Compound & Symmetry & Case & Theory & Remark & Result \\
\hline
monoclinic Al$_{4}$Te$_{3}$S$_{3}$ & Cm, monoclinic & - & OFR2 & doubtful & hole effective mass (harmonic mean over directions) 1.455 m0 \\
orthorhombic Rh$_{5}$GaS$_{8}$ & F222, orthorhombic & - & rMS-RPBEl & - & density of states within about 0.4 eV of the Fermi energy 0.331 states/eV per atom \\
Fe5Pt4Pd & P2/m & (110) surface, 6.9 Å film & PET-OMat-S (machine-learned potential) & - & E$_{surf}$ 2.16 J/m² \\
rhombohedral Ag$_{4}$In & R$\bar{3}$m, rhombohedral & (10$\bar{1}$1) face, 10.3 Å thin film & HSEsol & doubtful: it includes the strain energy of another functional's geometry & E$_{surf}$ 0.75 J/m² \\
monoclinic Pt$_{10}$NiPd & Cm, monoclinic & - & MACE-MPA-0 (machine-learned potential) & - & Hill-averaged shear modulus G$_{H}$ 39.19 GPa; polycrystalline Young's modulus (Hill) 110.9 GPa; max. Γ phonon freq. (computed cell) 181.8 cm^-1; ν$_{H}$ 0.415; longitudinal wave speed c$_{L}$ in a polycrystal 3.780 km/s; v$_{t}$ (polycrystal) 1.438 km/s \\
monoclinic K$_{8}$CaSe$_{9}$ & Cm, monoclinic & middle pair & PET-MAD-S 1.6 (machine-learned potential) & - & pair interaction energy (negative = attractive) 0.134 eV \\
orthorhombic SrMgAu & Pnma, orthorhombic & - & PET-OMat-S (machine-learned potential) & - & lowest zone-centre optic mode frequency (negative when imaginary) 47.56 cm^-1 \\
monoclinic In$_{4}$NP$_{2}$As & Pm, monoclinic & Si on the As site (SiAs), 1 in every 4 substituted & r²SCAN & - & substitution energy 1.78 eV \\
monoclinic Sn$_{3}$Ge$_{4}$Se$_{2}$Te$_{5}$ & Cm, monoclinic & Al on the Sn site (AlSn) (site 2 of 3), 1 in every 9 substituted & PBEsol & - & unit-cell parameter a 7.242 Å; unit-cell parameter b 4.192 Å; c-axis lattice parameter 24.52 Å; ⟨d$_{NN}$⟩ (dopant site, 6-fold coordination) 2.939 Å; ΔV/V (per-atom volumes) -1.192 % \\
monoclinic Pb$_{7}$S$_{4}$Se$_{3}$ & Cm, monoclinic & neutral Pb vacancy (VPb) (site 6 of 7), supercell size: 42 atoms, reference: pure elements & r²SCAN & - & defect formation enthalpy ΔH$_{f}$ 2.42 eV \\
Ir4Ni & C2/m & Mn substituting for Ir, 1 in 24 & HSE06 & doubtful: it includes the strain energy of another functional's geometry & substitution energy -2.64 eV \\
Ba5Mg & P4/mmm & (110) surface, 12.3 Å film & r²SCAN+D3(BJ) & - & calculated VBM–CBM gap 0.00 eV \\